Formula	Symmetry	Method	N(E) within ~0.4 eV of E_F [states/eV per atom]
Zr2Si	P31m	mBEEF	0.777